According to r2SCAN+rVV10, a restructured amorphous InGaZnO4 surface bearing OH groups following uptake of 6.9 HF per nm² (lateral cell area of 1.16 nm²) (remark: a rebuilt layer, which a real surface needn't reach; one patch of a glass that a learned potential made) has a valence band maximum of the slab's upper half relative to vacuum of -7.11 eV and a LUMO level of the upper half of the slab relative to vacuum of -4.66 eV.